DFT results

We ran M05-2X on monoclinic Sb6Se2Te7 (Cm) and found that its calculated largest energy gap near the Fermi level is 2.537 eV and its calculated ε(lowest unoccupied) − ε(highest occupied) is 2.537 eV.
When tetragonal SrCaCr2O8 (I-4m2) is calculated with DFT-PBEsol (remark: doubtful), the directionally averaged hole effective mass (harmonic mean) is 4.930 m_e.
We ran DFT-r2SCAN on a slab model of the (110) surface of HgZnS2 (roughly 8 angstroms thick, using the ordered phase's crystallographic axes) and found that its ionization potential (IP) is 6.1 eV.
When a neutral Ga interstitial in Sc5Ga2Si (Fmmm) (32-atom cell) is calculated with DFT-PBEsol (remark: doubtful: it relaxed to a cell whose proportions differ from the given one's by over 8%), the average DOS within approximately ±0.4 eV of the Fermi level is 0.962 states/eV per atom.
When ZnInAsSe (R3m) is calculated with DFT-r2SCAN, the electron effective mass is 0.06 m_e.
We ran DFT-r2SCAN on a neutral vacant copper site (Va(Cu)) in tetragonal Cu2MnSiSe4 (I-42m) (32-atom host supercell) and found that its mean outward relaxation of the nearest neighbours around the defect is -0.098 angstrom and its largest host-atom relaxation distance is 0.113 angstrom.
We ran DFT-r2SCAN on the tetragonal HfZr2TiN4 (110) surface (P4mm) (film 4.5 angstroms in thickness) and found that its surface energy is 1.6 J/m^2.
We ran BLYP on the orthorhombic Ti3AuAl2 (010) surface (Cmmm) (film 5.9 angstroms in thickness) and found that its average DOS within approximately ±0.2 eV of the Fermi level is 1.405 states/eV per atom.
We ran DFT-r2SCAN on a neutral gallium interstitial (Ga(i)) in tetragonal Ca2Au4AgGa3 (P-4m2) (30-atom host supercell) and found that its average DOS within approximately ±0.4 eV of the Fermi level is 0.367 states/eV per atom.
We ran DFT-r2SCAN on the rhombohedral RuCo6 (10-11) surface (R-3) (film 4.1 angstroms in thickness) and found that its surface energy is 2.7 J/m^2.
When cubic KTaO3 (Pm-3m) is calculated with DFT-HSE06, the lattice parameter along the a axis is 3.988 angstrom, the ρ is 7.018 g/cc, the average nearest-neighbor distance ⟨d_NN⟩ is 2.159 angstrom and the avg. distance from Ta to its 6 NNs is 1.994 angstrom. Measurements on it find a = 3.99 Å (perovskite, cubic perovskite cell) and a density of 7.022 g/cm³ (cubic perovskite, calculated from crystal structure).
When a sheet of SnSi4C3Ge2 (Imm2) (1 layer) is calculated with DFT (LDA) (remark: doubtful: it includes the strain energy of another functional's geometry), the ΔE_f is 0.3 eV per atom.
We ran MACE-MPA-0 (machine-learned potential) on a substitutional tantalum atom (Ta(W)) (12-fold site) in β-W (1/32 substitution) and found that its substitution energy is 0.0 eV.
When a gallium substitutional on aluminum (Ga(Al)) in TiSi2-type RuAl2 (1/32 substitution) is calculated with r2SCAN+SOC (remark: doubtful: it includes the strain energy of another functional's geometry), the substitution energy is 0.5 eV.
When BaSrCo3O5 (Imm2) is calculated with PET-OMat-S (machine-learned potential), the bulk modulus K is 105 GPa.
We ran DFT-r2SCAN on a neutral vacant iodine site (Va(I)) in trigonal TlMnAsI6 (P312) (27-atom host supercell) and found that its total magnetization of the cell is 16 Bohr magnetons and its largest atomic spin magnetic moment is 4.615 Bohr magnetons.
We ran MACE-MPA-0+D3(BJ) (machine-learned potential) on half-Heusler ZrNiGe and found that its volume per atom is 17 Å3/atom.
We ran HSE06+D3(BJ) on a neutral vacant indium site (Va(In)) (site 2 of 2) in triclinic InSbSTe2 (P1) (30-atom host supercell, chemical potentials taken from the elemental phases) (remark: doubtful: it includes the strain energy of another functional's geometry) and found that its formation energy E_f is 2.5 eV.
We ran DFT-r2SCAN on AgSn2 (I4/mmm) and found that its lattice parameter along the a axis is 3.191 angstrom and its c-axis lattice parameter is 14.08 angstrom.
We ran r2SCAN+SOC on tetragonal BeZnSn2As4 (I-4) and found that its calculated direct band gap is 0.695 eV.
We ran DFT-r2SCAN on monoclinic Ti4InGa (C2/m) and found that its lattice parameter along the a axis is 9.947 angstrom, its b lattice parameter is 3.056 angstrom, its c-axis lattice parameter is 7.313 angstrom, its ρ is 6.035 g/cc, its average nearest-neighbor distance ⟨d_NN⟩ is 2.795 angstrom and its interaxial angle β in the conventional cell is 111.5 deg.
When CdHgZn2Te2Se2 (Pm) is calculated with HSE12 (remark: doubtful: it includes the strain energy of another functional's geometry), the CdHgZn2Te4–CdHgZn2Se4 mixing energy (Pm endmembers as reference) is 13.02 meV/atom.
We ran r2SCAN+D3(BJ) on a neutral vacant germanium site (Va(Ge)) (site 1 of 2) in tetragonal ZrGe5N8 (I-4) (28-atom host supercell) and found that its total magnetization of the cell is 4 Bohr magnetons and its largest atomic spin magnetic moment is 0.660 Bohr magnetons.
We ran DFT-HSE06 on the (100) surface of NaAlI4 (I-4) (7.1 Å film) and found that its ionization potential (IP) is 7.3 eV.
When monoclinic CaMgLa4Se6 (P2/m) is calculated with MS-PBEl, the average DOS within approximately ±0.4 eV of the Fermi level is 0.369 states/eV per atom.
We ran DFT-HSE06 on a zinc substitutional on indium (Zn(In)) (site 1 of 8) in monoclinic In8P2As3Sb3 (Cm) (1/24 substitution) (remark: doubtful) and found that its total magnetization of the cell is 0.500 Bohr magnetons and its largest atomic spin magnetic moment is 0.050 Bohr magnetons.
When tetragonal Cs2GeBrCl4I (I4mm) is calculated with DFT-PBEsol, the volume per atom is 32 Å3/atom.
We ran DFT-PBEsol on a neutral nickel interstitial (Ni(i)) in hexagonal Ni5Ge3 (P6_3/mcm) (32-atom simulation cell, Ni-rich chemical potentials) and found that its formation energy E_f is -0.1 eV.
When SrCu2In5 (C2/m) is calculated with PET-MAD-S 1.6 (machine-learned potential), the volume per atom is 23 Å3/atom.
We ran BEEF-vdW on the monoclinic Sr2Zr3O8 (110) surface (C2/m) (film 16.9 angstroms in thickness) and found that its ionization potential (IP) is 5.9 eV.
When tetragonal Ge4Si3 (I-4m2) is calculated with DFT-HSE06, the calculated largest energy gap near the Fermi level is 0.936 eV and the calculated ε(lowest unoccupied) − ε(highest occupied) is 0.936 eV.
When orthorhombic Ti5Ni6Al (Immm) is calculated with MACE-MPA-0 (machine-learned potential), the ΔE_f is -0.4 eV per atom.